compound & system & functional & remark & result \\
\hline
β-Si3N4(0001) with 6.0 OH and 6.0 NH per nm², carrying the product of Mo(CO)6 → Mo(CO)5* + CO & reaction Mo(CO)5* + H2 → Mo(CO)5(H2) (which leaves the surface), slab cell with a surface area of 1.50 nm² & optB88-vdW//r2SCAN+rVV10 & not checked against measurements; the saddle may be that of another motion; the slab has a lower form & ΔE‡ (from the adsorbed state) 0.65 eV; ΔE$_{TS}$ (vs. separated reactants) 0.54 eV \\
a-WO$_{3}$ with 4.1 OH/nm² (W native oxide model) & reaction RuCpEt(CO)2 → Ru(C5H5)Et(CO)* + CO (RuCpEt(CO)2 = dicarbonyl(cyclopentadienyl)(ethyl)ruthenium), slab cell with a surface area of 1.46 nm² & rev-vdW-DF2//r2SCAN+rVV10 & r2SCAN+rVV10 missed its lab check on barriers; may be too low, as electrons probably enter the slab's coarsely sampled conduction band; one patch of a glass that a learned potential made & ΔE‡ (from the adsorbed state) 1.91 eV; ΔE$_{TS}$ (vs. separated reactants) 1.26 eV \\
amorphous HfO$_{2}$ with 6.7 OH per 100 Å² of surface & reaction OH* + BuSH → SBu* + H2O (BuSH = butanethiol), slab cell with a surface area of 1.19 nm² & r2SCAN+rVV10 & this method missed its lab check on barriers; a lower path may exist; one patch of a glass that a learned potential made & ΔE‡ (from the adsorbed state) 0.47 eV; ΔE$_{TS}$ (vs. separated reactants) -0.64 eV \\
amorphous SiO$_{2}$ with 4.1 OH per 100 Å² of surface & reaction O-H* + BuCCH → O-(BuCCH·H)* (BuCCH = 1-hexyne), slab cell with a surface area of 1.45 nm² & optB88-vdW//r2SCAN+rVV10 & r2SCAN+rVV10 missed its lab check on barriers; one patch of a glass that a learned potential made; the slab has a lower form & ΔE‡ (from the adsorbed state) 1.45 eV; ΔE$_{TS}$ (vs. separated reactants) 0.31 eV \\
Si(100)-(2×1), with one H on each dimer atom & reaction Si-H* + RuCp2 → Si-Ru(C5H5)* + CpH (RuCp2 = bis(cyclopentadienyl)ruthenium), 1.18 nm² cell & HSE06-D3(BJ)//r2SCAN+rVV10 & r2SCAN+rVV10 missed its lab check on barriers & ΔE‡ (from the adsorbed state) 1.84 eV; ΔE$_{TS}$ (vs. separated reactants) 1.16 eV \\
Si$_{0.5}$Ge$_{0.5}$(100)-(2×1) slab with one H adsorbed on each atom of the surface dimers & reaction Ge-H* + PCl3 → Ge-Cl* + PHCl2, slab cell with a surface area of 1.22 nm² & r2SCAN+rVV10 & this method missed its lab check on barriers; a lower path may exist; one random arrangement of the alloy & ΔE‡ (from the adsorbed state) 1.20 eV; ΔE$_{TS}$ (vs. separated reactants) 0.87 eV \\
fluorinated w-ZnO(10-10) (11.9 F/nm²) & ligand transfer F* + Zn(CH3)2 → CH3* + ZnF(CH3), which hands CH3 to a top Zn atom (originally bonded to 4 F and 1 O), A = 1.34 nm² per surface cell & r2SCAN+rVV10 & this method missed its lab check on barriers; other bonds change too; the surface is metastable, as it has a lower form & activation barrier from an intermediate 0.43 eV; apparent activation barrier relative to the separated reactants -0.46 eV; reverse barrier from an intermediate 0.89 eV; E$_{a}$,overall (largest rise from any state to a later one, incl. desorption) 1.81 eV \\
hydroxylated bixbyite In$_{2}$O$_{3}$(111) with 3.4×10¹⁴ cm⁻² bridging OH groups & reaction O-H* + HfCl4 → O-HfCl3* + HCl (first ligand exchange), lateral cell area of 1.78 nm² & rev-vdW-DF2//r2SCAN+rVV10 & r2SCAN+rVV10 missed its lab check on barriers; the saddle may be that of another motion & transition-state energy relative to the adsorbed state 1.25 eV; relative energy of the transition state (zero = separated reactants) -0.86 eV \\
unpassivated Ge(111)-2×2 surface with germanium adatoms & reaction SiH2Cl2(g) → SiHCl2* + H* (dissociative adsorption; SiHCl2 goes to the Ge rest atom and H to the Ge adatom) at an adatom and the nearest rest atom (bare Ge and bare Ge), lateral cell area of 1.66 nm² & rev-vdW-DF2//r2SCAN+rVV10 & r2SCAN+rVV10 missed its lab check on barriers & transition-state energy relative to the adsorbed state 0.67 eV; relative energy of the transition state (zero = separated reactants) 0.30 eV; backward reaction barrier 0.42 eV; overall activation energy, largest rise from any state to a later one 0.67 eV \\
clean W(110) & reaction BuSH → C4H9* + S* + H* (in which further bonds part too; BuSH = butanethiol), slab cell with a surface area of 1.13 nm² & r2SCAN+rVV10 & this method missed its lab check on barriers; a lower path may exist & ΔE‡ (from the adsorbed state) 0.81 eV; ΔE$_{TS}$ (vs. separated reactants) -1.35 eV \\
Cu2O(100) with 5.6 bridging OH per nm² (a model of copper's native oxide) & reaction O-H* + HfCp(OMe)3 → O-Hf(C5H5)(OMe)2* + MeOH (HfCp(OMe)3 = (cyclopentadienyl)trimethoxohafnium), 1.43 nm² cell & HSE06-D3(BJ)//r2SCAN+rVV10 & r2SCAN+rVV10 missed its lab check on barriers & ΔE‡ (from the adsorbed state) 0.20 eV; ΔE$_{TS}$ (vs. separated reactants) -1.11 eV \\
otherwise clean GaN(10-10) surface & reaction In(CH3)3(g) + NH2* → NH(In(CH3)2)* + CH4(g) (exchange with a surface group; the two bonds swap partners) at a surface Ga atom, H on an adjacent N, 1.32 nm² surface cell & HSE06-D3(BJ)//r2SCAN+rVV10 & not checked against measurements; a lower path may exist; other bonds change too & barrier height with respect to the start of the path 2.05 eV; relative energy of the transition state (zero = separated reactants) -0.02 eV; backward barrier from the adsorbed products 2.51 eV \\
clean (110) surface of AlAs & reaction Si (adatom) + Al (top layer) → Si (top layer) + Al (adatom) (an adatom's exchange into the top layer), lateral cell area of 1.36 nm² & HSE06-D3(BJ)//r2SCAN+rVV10 & not checked against measurements; a structure isn't fully relaxed & activation energy E$_{a}$ 1.41 eV; backward reaction barrier 1.41 eV \\
clean GaAs(001)-c(4×4)β & reaction Zn(C2H5)2(g) → ZnC2H5* + C2H5* (dissociative adsorption) at the two atoms of one dimer (bare As and bare As), the dimer is the middle one of its block, 1.28 nm² cell & r2SCAN+rVV10 & this method missed its lab check on barriers; other bonds change too; the saddle covers only part of the step & transition-state energy relative to the adsorbed state 1.36 eV; relative energy of the transition state (zero = separated reactants) 0.74 eV \\
bare Cu(111) & reaction Ti(NMe2)4 → Ti(NMe2)3* + NMe2* (Ti(NMe2)4 = tetrakis(dimethylamido)titanium), 0.88 nm² cell & RPBE//r2SCAN+rVV10 & r2SCAN+rVV10 missed its lab check on barriers; crowded by its periodic images & ΔE‡ (from the adsorbed state) 0.81 eV; ΔE$_{TS}$ (vs. separated reactants) 2.59 eV \\